PET-OMat-S (machine-learned potential) predicts that TiFeNiZn (space group F-43m) has a modulus of rigidity (Hill average) of 75.77 GPa, a modulus of elasticity (Hill average) of 196.9 GPa, a C11 of 229.9 GPa, a C12 of 130.4 GPa, a C44 of 100.5 GPa and a ν_VRH of 0.299.
DFT-PBEsol predicts that KFeF6 (space group R-3) has a modulus of rigidity (Hill average) of 8.65 GPa, a modulus of elasticity (Hill average) of 22.03 GPa, a C11 of 28.11 GPa, a C12 of 9.50 GPa, a C13 of 8.15 GPa and a C33 of 39.70 GPa.
SG4 predicts that SnCa6SiO2 (space group P4/mmm) has a modulus of rigidity (Hill average) of 51.08 GPa, a modulus of elasticity (Hill average) of 120.0 GPa, a C11 of 131.6 GPa, a C12 of 23.43 GPa, a C13 of 29.39 GPa and a C33 of 126.1 GPa.
DFT-PBEsol gives CaBa4O5 (space group I4/m) (lattice fixed to that of Sr4CaO5) a modulus of rigidity (Hill average) of 46.05 GPa, a modulus of elasticity (Hill average) of 122.1 GPa, a C11 of 257.2 GPa, a C12 of 107.2 GPa and a C13 of 56.16 GPa.
rVV10 gives C14H4F6N4 (space group P-1) a modulus of rigidity (Hill average) of 5.53 GPa, a modulus of elasticity (Hill average) of 14.80 GPa and a ν_VRH of 0.337.
EAM (force field) predicts that PbPtTi (space group F-43m) has a modulus of rigidity (Hill average) of 10.89 GPa, a modulus of elasticity (Hill average) of 31.57 GPa, a C11 of 132.0 GPa, a C12 of 89.50 GPa, a C44 of 6.72 GPa and a ν_VRH of 0.449.
PET-OMat-S (machine-learned potential) gives Ta2InSe2S2 (space group Cc) (Cc order with 71% unlike pairs) a modulus of rigidity (Hill average) of 17.83 GPa, a modulus of elasticity (Hill average) of 43.87 GPa, an ω_max(Γ) of the simulation cell of 348.1 cm^-1, a relative energy vs. Imm2 ordering of 2.271 meV per atom, a ν_VRH of 0.230 and an isotropic aggregate VP of 2.745 km/s.
rev-vdW-DF2 gives gray Se a modulus of rigidity (Hill average) of 17.31 GPa, a modulus of elasticity (Hill average) of 42.72 GPa, a relative total energy (P3221 phase taken as zero) of 0.00 meV per atom and a ν_VRH of 0.234. Experiment gives it a shear modulus of 6.46 GPa (gray), a Young's modulus of 23.4 GPa (hexagonal, isotropic average of single-crystal elastic constants, ultrasonics) and a Poisson's ratio of 0.27.
SevenNet-l3i5 (machine-learned potential) gives Ga3In4P6Sb (space group R3m) a modulus of rigidity (Hill average) of 34.66 GPa, a modulus of elasticity (Hill average) of 87.21 GPa, a C11 of 109.7 GPa, a C12 of 37.83 GPa, a C13 of 33.45 GPa and a C33 of 112.3 GPa.
PET-OMat-S (machine-learned potential) gives Hg4PbZnS2Se4 (space group Cm) a modulus of rigidity (Hill average) of 10.66 GPa, a modulus of elasticity (Hill average) of 29.46 GPa, a ν_VRH of 0.382, an isotropic aggregate VP of 2.857 km/s, a transverse sound velocity vt of the polycrystalline aggregate of 1.250 km/s and a ΘD (elastic) of 136.0 K.
SevenNet-0 (machine-learned potential) gives Ga4PdCo2Ir (space group C2/m) (C2/m-ordered) (remark: doubtful: this method may have relaxed the cell to another structure than the given one) a modulus of rigidity (Hill average) of 13.71 GPa and a modulus of elasticity (Hill average) of 39.91 GPa.
PET-OMAD-S (machine-learned potential) gives Sc5RhPt4 (space group P4/mmm) a modulus of rigidity (Hill average) of 40.19 GPa, a modulus of elasticity (Hill average) of 109.9 GPa, a C11 of 167.5 GPa, a C12 of 122.4 GPa, a C13 of 123.0 GPa and a C33 of 169.2 GPa.
PET-OMat-S (machine-learned potential) gives GaAl2Sb3 (space group P3m1) a modulus of rigidity (Hill average) of 28.80 GPa, a modulus of elasticity (Hill average) of 72.03 GPa, a C11 of 91.59 GPa, a C12 of 29.22 GPa, a C13 of 23.47 GPa and a C33 of 97.13 GPa.
MACE-MPA-0 (machine-learned potential) predicts that PbSbAsO6 (space group P312) has a modulus of rigidity (Hill average) of 47.21 GPa, a modulus of elasticity (Hill average) of 122.2 GPa, a C11 of 224.5 GPa, a C12 of 99.40 GPa, a C13 of 48.88 GPa and a C33 of 117.2 GPa.
hybrid DFT (HSE06) predicts that AlBa2O4 (space group I4/mmm) (remark: doubtful: the run may have ended in a false, metastable or unconverged electronic or spin state) has a modulus of rigidity (Hill average) of 48.53 GPa, a modulus of elasticity (Hill average) of 124.3 GPa, a C12 of 88.73 GPa and a C13 of 56.02 GPa.
PET-MAD-S 1.6 (machine-learned potential) gives AuNb5 (space group C2/m) a modulus of rigidity (Hill average) of 46.60 GPa, a modulus of elasticity (Hill average) of 126.7 GPa, a ν_VRH of 0.359, an isotropic aggregate VP of 4.568 km/s, a transverse sound velocity vt of the polycrystalline aggregate of 2.143 km/s and a ΘD (elastic) of 273.8 K.
PET-OMat-S (machine-learned potential) predicts that TiAl5TaFe2 (space group Cm) has a modulus of rigidity (Hill average) of 47.58 GPa, a modulus of elasticity (Hill average) of 124.9 GPa, a ν_VRH of 0.312, an isotropic aggregate VP of 5.424 km/s, a transverse sound velocity vt of the polycrystalline aggregate of 2.833 km/s and a ΘD (elastic) of 384.4 K.
PET-OMat-S (machine-learned potential) predicts that ZnAlAsSe (space group R3m) has a modulus of rigidity (Hill average) of 34.32 GPa, a modulus of elasticity (Hill average) of 86.48 GPa, a C11 of 111.2 GPa, a C12 of 37.12 GPa, a C13 of 30.21 GPa and a C33 of 122.9 GPa.
PET-OMat-S (machine-learned potential) predicts that VNi2Si3 (space group R3m) has a modulus of rigidity (Hill average) of 63.12 GPa, a modulus of elasticity (Hill average) of 165.9 GPa, a C11 of 234.1 GPa, a C12 of 98.79 GPa, a C13 of 106.2 GPa and a C33 of 248.4 GPa.
PET-OMat-S (machine-learned potential) predicts that TlK2Br3 (space group Immm) has a modulus of rigidity (Hill average) of 7.21 GPa, a modulus of elasticity (Hill average) of 18.49 GPa, a ν_VRH of 0.282, an isotropic aggregate VP of 2.505 km/s, a transverse sound velocity vt of the polycrystalline aggregate of 1.379 km/s and a ΘD (elastic) of 135.9 K.
PET-MAD-S 1.6 (machine-learned potential) gives Ca2SiO4 (space group I4/mmm) (at 16 GPa) a modulus of rigidity (Hill average) of 133.9 GPa, a modulus of elasticity (Hill average) of 338.4 GPa, a C11 of 406.2 GPa, a C12 of 143.9 GPa, a C13 of 149.7 GPa and a C33 of 451.5 GPa. In experiments on Ca2SiO4 (phase not stated) at ambient pressure, the Young's modulus is 140 GPa.
PET-OMat-S (machine-learned potential) predicts that Pt3V2 (space group Cmcm) has a modulus of rigidity (Hill average) of 103.0 GPa, a modulus of elasticity (Hill average) of 265.3 GPa, a ν_VRH of 0.288, an isotropic aggregate VP of 4.711 km/s, a transverse sound velocity vt of the polycrystalline aggregate of 2.571 km/s and a ΘD (elastic) of 348.9 K.
MACE-MPA-0 (machine-learned potential) predicts that K6OSe2 (space group P-3m1) has a modulus of rigidity (Hill average) of 12.04 GPa, a modulus of elasticity (Hill average) of 29.81 GPa, a C11 of 34.08 GPa, a C12 of 8.32 GPa, a C13 of 13.32 GPa and a C33 of 32.31 GPa.
PET-OMat-S (machine-learned potential) gives Pt2CuAl4 (space group I4/mmm) a modulus of rigidity (Hill average) of 37.76 GPa, a modulus of elasticity (Hill average) of 102.1 GPa, a C11 of 186.6 GPa, a C12 of 75.49 GPa, a C13 of 84.63 GPa and a C33 of 172.4 GPa.